Crystal & Space group & System & Functional & Remark & Result \\
\hline
m-zirconium(IV) oxide & - & complex of interstitial F and a Ga substitutional on Zr, charge -1, spin 1/2, about C1 symmetry, nucleus: O with 1 O at 2.07 Å and 3 Zr at 2.09 to 2.17 Å, 2.07 Å from the atom with the most spin & r2SCAN on HSE06 geometries & this charge is never the stable one & eQV_zz/h at the ¹⁷O nucleus -3.91 MHz; net unpaired spin inside the atomic Voronoi polyhedron 0.353 electrons \\
amorphous SiO2 terminated with free OH groups at 1.4 per nm² & - & etch step (*O)2SiF2 + HF(g) + H2O(g) → (*O)SiF3 + *OH + H2O(g) (HF breaking the Si-O back bond, with H2O as the proton's relay; once the site has reacted with 1 HF), reacting Si: initial d(Si-F) = 1.58, 1.58 Å, d(Si-O) = 1.59, 1.60 Å, 1.60 Å bond broken, 1.45 nm² supercell & HSE06-D3(BJ)//r2SCAN+rVV10 & r2SCAN+rVV10 missed its lab check on barriers; a better way to the gas may need less; a higher saddle may lie on the way; one patch of a glass that a learned potential made; one site of one small amorphous model; the saddle covers only a later part of the step; the saddle may be that of another motion; the surface is metastable, as it has a lower form & overall barrier height (greatest energy of any state above any preceding one, desorption steps included) 1.11 eV \\
the reaction Rh(C2H4)2(Cp)* → Rh(C2H4)2* + (Cp)* on Rh(211) precovered with 7.9 NH per nm² & - & 1.78 nm² cell & harmonic transition-state theory on RPBE//rev-vdW-DF2 & may be too fast, as any rise to the separated fragments isn't counted; the reactant is unbound in this method, so this means little & log₁₀ of the forward rate constant k_f (s⁻¹) at 200 °C -19.6; log₁₀ of the forward rate constant k_f (s⁻¹) at 300 °C -14.4; log₁₀ of the forward rate constant k_f (s⁻¹) at 400 °C -10.7 \\
(010)-oriented β-Ga2O3 with a hydroxylated surface (terminal OH: 5.8 × 10¹⁴ cm⁻², bridging OH: 5.8 × 10¹⁴ cm⁻²) & - & surface Ga atom (bonded to 5 O, and to N of the adsorbate; 1.7 Å below the adsorbate-free surface's top heavy atom) beside the adsorbed product of the step O-H* + Zr(NMe2)4 → O-Zr(NMe2)3* + HNMe2, surface coverage 0.73 nm⁻² & PBEsol ΔSCF on r2SCAN+rVV10 geometries & its lab check passed, but had no case like this; its calibration, in a metal, may not carry over; the product may have lower forms & Ga 2p3/2 core-level binding energy (CLBE, from the surface's pre-adsorption vacuum level, aligned to one measured peak) 1121.81 eV \\
Ni(CH2CHCH2)2 on Al/Ni-terminated NiAl(110) with 5.3 preadsorbed C2H5 per nm² & - & simulation cell of 0.94 nm² in the surface plane & RPBE//rev-vdW-DF2 & the same calculation in rev-vdW-DF2 missed its lab check on clean surfaces; the layer has a lower arrangement that the search missed; it binds differently on the clean surface & ΔE_ads relative to the clean surface (positive = weaker adsorption) -0.22 eV \\
molybdenum (Mo) & Im-3m & complex of substitutional Si_Mo with off-centre F_Mo, supercell of 108 sites, pair distance 3.34 Å, ideal sites 2.73 Å apart, 1 shared host neighbour, F with 5 neighbouring Mo & r²SCAN & this method missed its lab check on indium's pairs in Cu and Ag; may include binding to the vacancy beside F & binding energy E_b (positive values indicate an attractive interaction) 0.141 eV \\
H–Si(100)(2×1) with one Si–H bond per dimer atom & - & surface Si atom (bonded to H and 2 Si, and to O of the adsorbate; 0.1 Å above the adsorbate-free surface's top heavy atom) beside intact adsorbed OH, surface coverage 0.85 nm⁻² & HSE06 ΔSCF on r2SCAN+rVV10 geometries & its lab check passed, but had no case like this; a bond of the surface opens & Si 2p3/2 core-level binding energy (CLBE, from the surface's pre-adsorption vacuum level, aligned to one measured peak) 104.98 eV; Si 2p3/2 core-level shift with respect to the substrate line 1.07 eV \\
hydroxylated α-Al2O3(1-102), with 4.1 terminal OH and 4.1 bridging OH per nm² & - & ordered monolayer of the aminosilane C12H29NSi (O-H* + R-SiMe2(NMe2) → O-SiMe2R* + HNMe2, R = octyl), 2.74 molecules per nm², 2 per cell & rev-vdW-DF2 & this kind of calculation missed its lab check & z_max(molecules) − z_max(uncoated surface), excluding H atoms 8.8 Å \\